DFT results

## bare NiAl(110) surface, Si atom (bonded to H and N, and to 2 Ni of the surface) of intact adsorbed SiH3(NEt2), adsorbate coverage of 1.08 per nm²
PBEsol ΔSCF on r²SCAN+rVV10 geometries results
remark: its lab check passed, but had no case like this
Si 2p3/2 core-level binding energy relative to EF (calibrated against one experimental peak): 100.67 eV

## Si(100)-(2×1):H with H–Si–Si–H dimers, surface Si atom (bonded to H and 2 Si, and to Ru of the adsorbate; 0.4 Å above the adsorbate-free surface's top heavy atom) beside the adsorbed product of the step Si-H* + RuCp2 → Si-Ru(C5H5)* + CpH, adsorbate coverage of 0.85 per nm²
HSE06 ΔSCF on r²SCAN+rVV10 geometries results
remark: its lab check passed, but had no case like this; the product may have lower forms
Si 2p3/2 core ionization energy (relative to the vacuum level of the surface with no adsorbate, calibrated using one experimental peak): 104.09 eV
Si 2p3/2 chemical shift referenced to the substrate's own Si 2p3/2 line: 0.18 eV

## CoSi₂(111) without adsorbates, its outer trilayer consisting of one Co plane between two Si planes, surface Si atom (bonded to 3 Co and 3 Si, and to Cl of the adsorbate; 0.1 Å below the adsorbate-free surface's top heavy atom) beside reacted AlMe2Cl (split into CH3AlCl (on Co and Si) and CH3 (on Si)), adsorbate coverage of 0.91 per nm²
PBEsol ΔSCF on r²SCAN+rVV10 geometries results
remark: its lab check passed, but had no case like this; other products may be lower
Si 2p3/2 core-level binding energy relative to EF (calibrated against one experimental peak): 99.66 eV
Si 2p3/2 chemical shift referenced to the substrate's own Si 2p3/2 line: 0.09 eV

## amorphous InGaZnO₄ with a surface OH density of 6.9 nm⁻², Si atom (in C3H9Si; bonded to 3 C, and to O of the surface) of the adsorbed product of the step O-H* + SiMe3(NMe2) → O-SiMe3* + HNMe2, adsorbate coverage of 0.86 per nm²
PBEsol ΔSCF on r²SCAN+rVV10 geometries results
remark: its lab check passed, but had no case like this; one small patch, and a learned potential made the glass; the surface is metastable, as it has a lower form; the product may have lower forms
Si 2p3/2 core ionization energy (relative to the vacuum level of the surface with no adsorbate, calibrated using one experimental peak): 105.09 eV